First-principles data

- ScAlN2 (Pna21, #33): Boltzmann equation in r2SCAN relative coherence contribution to the lattice thermal conductivity at 300 K (BTE, r2SCAN) 0.75 %, maximum-to-minimum directional phonon thermal conductivity ratio at 300 K from the r²SCAN functional 1.19, lattice thermal conductivity along the least conductive direction at 300 K (r2SCAN) 36.27 W/(m K), mean fractional phonon linewidth ⟨Γ/ω⟩ at T = 300 K from r²SCAN 0.5 %, BTE-calculated mean phonon thermal conductivity κph at 300 K using the r²SCAN functional 38.87 W/(m K)
- Ce3Pt3Bi4 (I-43d, #220): Boltzmann equation in r2SCAN relative coherence contribution to the lattice thermal conductivity at 300 K (BTE, r2SCAN) 14.53 %, r2SCAN Boltzmann-equation mean phonon linewidth relative to frequency at 300 K 2.19 %
- Y2HfS5 (Pnma, #62): Boltzmann equation in r2SCAN+rVV10 relative coherence contribution to the lattice thermal conductivity at 300 K (BTE, r2SCAN) 7.59 %, anisotropy factor κ_lat(max)/κ_lat(min) at T = 300 K from the BTE with the r2SCAN meta-GGA 1.40, lowest principal lattice thermal conductivity at 300 K from the phonon Boltzmann equation with r2SCAN force constants 3.04 W/(m K), r2SCAN Boltzmann-equation mean phonon linewidth relative to frequency at 300 K 1.55 %, direction-averaged lattice thermal conductivity κL at 300 K from dispersion-corrected r2SCAN 3.7 W/(m K)
- PmTiO3Cl (C2/m, #12): Boltzmann equation in r2SCAN relative coherence contribution to the lattice thermal conductivity at 300 K (BTE, r2SCAN) 23.82 %, anisotropy factor κ_lat(max)/κ_lat(min) at T = 300 K from the BTE with the r2SCAN meta-GGA 3.23, lowest principal lattice thermal conductivity at 300 K from the phonon Boltzmann equation with r2SCAN force constants 0.99 W/(m K), r2SCAN Boltzmann-equation mean phonon linewidth relative to frequency at 300 K 7.55 %, BTE-calculated mean phonon thermal conductivity κph at 300 K using the r²SCAN functional 1.96 W/(m K), mean phonon thermal conductivity κph at 300 K and 20 nm grain size calculated with the r2SCAN functional 1.5 W/(m K)
- TiSnTe4 (Cmc21, #36): Boltzmann equation in r2SCAN+rVV10 (remark: relaxed again to a volume 11% larger than its try's) relative coherence contribution to the lattice thermal conductivity at 300 K (BTE, r2SCAN) 3.45 %, anisotropy factor κ_lat(max)/κ_lat(min) at T = 300 K from the BTE with the r2SCAN meta-GGA 6.17, lowest principal lattice thermal conductivity at 300 K from the phonon Boltzmann equation with r2SCAN force constants 0.61 W/(m K), r2SCAN Boltzmann-equation mean phonon linewidth relative to frequency at 300 K 2.21 %, BTE-calculated mean phonon thermal conductivity κph at 300 K using the r²SCAN functional 1.87 W/(m K)
- SrMg5Bi4 (P-3m1, #164): Boltzmann equation in r2SCAN+rVV10 relative coherence contribution to the lattice thermal conductivity at 300 K (BTE, r2SCAN) 9.62 %, ratio of the largest to the smallest principal lattice thermal conductivity at 300 K in r2SCAN with van der Waals interactions 1.08, mean fractional phonon linewidth ⟨Γ/ω⟩ at T = 300 K from vdW-corrected r²SCAN 4.9 %
- zinc aluminate spinel: Boltzmann equation in r2SCAN relative coherence contribution to the lattice thermal conductivity at 300 K (BTE, r2SCAN) 3.00 %, anisotropy factor κ_lat(max)/κ_lat(min) at T = 300 K from the BTE with the r2SCAN meta-GGA 1.00, lowest principal lattice thermal conductivity at 300 K from the phonon Boltzmann equation with r2SCAN force constants 29.18 W/(m K), r2SCAN Boltzmann-equation mean phonon linewidth relative to frequency at 300 K 0.80 %, mean phonon thermal conductivity at 300 K calculated with the r2SCAN functional 29.2 W/(m K) [experiment: thermal conductivity = 27.3 W/(m K) (ceramic, 97.0% dense, xenon flash)]
- CaGe4O9 (C2): Boltzmann equation in r2SCAN relative coherence contribution to the lattice thermal conductivity at 300 K (BTE, r2SCAN) 8.63 %, anisotropy factor κ_lat(max)/κ_lat(min) at T = 300 K from the BTE with the r2SCAN meta-GGA 2.47, lowest principal lattice thermal conductivity at 300 K from the phonon Boltzmann equation with r2SCAN force constants 3.13 W/(m K), r2SCAN Boltzmann-equation mean phonon linewidth relative to frequency at 300 K 1.92 %, mean phonon thermal conductivity at 300 K calculated with the r2SCAN functional 4.75 W/(m K)